| Crystal | Symmetry | Method | Theoretical band gap [eV] |
|---|---|---|---|
| CaZrN2 | R-3m | HSE06 | 1.40 |